Calculated properties

Si(100)-(2×1):F with one F per dimer Si atom, one impact of a neutral 25 eV Cl atom, impinging along the normal, aimed 0.1 Å from the highest Si, with the line 0.59 Å from an F atom 1.5 Å over the top and 0.10 Å from an Si atom in the top level, surface at 0 K, at maximum projectile force
functional: r2SCAN+rVV10 on r2SCAN geometries
remark: not checked against measurements; one trajectory, not a mean
potential energy (relative to the slab at rest and the projectile far away): 8.00 eV

Cu(111) loaded with 9.1 Cl per nm², starting from the bare surface, one impact of a neutral 35 eV Ar atom, incident at 0° to the surface normal, trajectory 0.84 Å from Cl (height 1.6 Å above the top) and 0.17 Å from Cu (depth 0.4 Å below the top), 0 K slab, snapshot at peak projectile force
functional: DFT (r2SCAN)
remark: not checked against measurements; one trajectory, not a mean
potential energy (relative to the slab at rest and the projectile far away): 13.01 eV

β-Si3N4(0001) with 6.0 Si-H and 6.0 NH per nm², one impact of a neutral 25 eV Ar atom, incident along the normal, on a line that passes 0.10 Å from H 0.6 Å above the top and 0.53 Å from N 0.2 Å below the top, slab at 0 K, at the moment of the greatest force on the projectile
functional: PBEsol on r2SCAN geometries
remark: not checked against measurements; one trajectory, not a mean
potential energy (relative to the slab at rest and the projectile far away): 9.80 eV

Mo(110) covered by a half-monolayer O adlayer in threefold hollows, (2×1) periodicity, one impact of a neutral 50 eV Ar atom, incident at 0° to the surface normal, trajectory 0.72 Å from O (height 1.1 Å above the top) and 0.97 Å from Mo (depth 0.1 Å below the top), 0 K slab, snapshot at peak projectile force
functional: r2SCAN+rVV10 on r2SCAN geometries
remark: not checked against measurements; one trajectory, not a mean
potential energy (relative to the slab at rest and the projectile far away): 32.19 eV

self-standing graphene sheet, one impact of a neutral 25 eV Cl atom, incidence along the surface normal, lateral distance 1.10 Å to one C at the top and 1.11 Å to another C at the top, slab temperature 0 K, at peak projectile force
functional: DFT (r2SCAN)
remark: not checked against measurements; one trajectory, not a mean
potential energy (relative to the slab at rest and the projectile far away): 13.77 eV

fluorinated (-111) surface of monoclinic HfO2 with 18.3 fluorine atoms per square nanometer, one impact of a neutral 25 eV He atom, impinging along the normal, aimed 0.1 Å from the highest Hf, with the line 0.54 Å from an F atom 1.8 Å over the top and 0.10 Å from an Hf atom in the top level, surface at 0 K, at maximum projectile force
functional: PBEsol on r2SCAN geometries
remark: not checked against measurements; one trajectory, not a mean
potential energy (relative to the slab at rest and the projectile far away): 13.70 eV

Si0.5Ge0.5(100)-p(2×2) (clean, buckled dimers), one impact of a neutral 50 eV Ar atom, incident at 55° from the normal, on a line that passes 0.66 Å from Si 3.0 Å below the top and 1.91 Å from Si 1.8 Å below the top, slab at 0 K, at the moment of the greatest force on the projectile
functional: RPBE on r2SCAN geometries
remark: not checked against measurements; one trajectory, not a mean
potential energy (relative to the slab at rest and the projectile far away): 17.79 eV

uncovered MgO(100) substrate, one impact of a neutral 25 eV Ar atom, incident along the normal, on a line that passes 0.62 Å from O at the top and 1.48 Å from Mg at the top, slab at 0 K, at the moment of the greatest force on the projectile
functional: r2SCAN+rVV10 on r2SCAN geometries
remark: not checked against measurements; one trajectory, not a mean
potential energy (relative to the slab at rest and the projectile far away): 9.30 eV

bare a-Al2O3 surface, one impact of a neutral 15 eV Ar atom, at normal incidence, lateral offsets 0.79 Å from O (0.6 Å down from the top) and 0.88 Å from Al (1.2 Å down from the top), surface at 0 K, at F_max on the projectile
functional: RPBE on r2SCAN geometries
remark: not checked against measurements; one trajectory, not a mean; a learned potential made the glass
potential energy (relative to the slab at rest and the projectile far away): 9.81 eV

one-layer-thick 2D WS2, one impact of a neutral 25 eV Ar atom, incident along the normal, aimed at a point 0.1 Å from the highest W atom, on a line that passes 1.77 Å from S at the top and 1.80 Å from S at the top, slab at 0 K, at the moment of the greatest force on the projectile
functional: PBEsol on r2SCAN geometries
remark: not checked against measurements; one trajectory, not a mean
potential energy (relative to the slab at rest and the projectile far away): 16.94 eV

amorphous SiO2 with 4.1 Si-CH3 per nm², one impact of a neutral 25 eV H atom, incident along the normal, aimed at a point 0.1 Å from the highest Si atom, on a line that passes 1.28 Å from H 1.7 Å above the top and 1.40 Å from C 0.8 Å above the top, slab at 0 K, at the moment of the greatest force on the projectile
functional: r2SCAN+rVV10 on r2SCAN geometries
remark: not checked against measurements; the pseudopotentials make the closest collision's repulsion too low; one trajectory, not a mean; a learned potential made the glass
potential energy (relative to the slab at rest and the projectile far away): 23.43 eV

one-layer-thick 2D MoS2, one impact of a neutral 25 eV F atom, incidence along the surface normal, lateral distance 1.44 Å to one S at the top and 1.89 Å to another S at the top, slab temperature 0 K, at peak projectile force
functional: DFT (r2SCAN)
remark: not checked against measurements; one trajectory, not a mean
potential energy (relative to the slab at rest and the projectile far away): 5.25 eV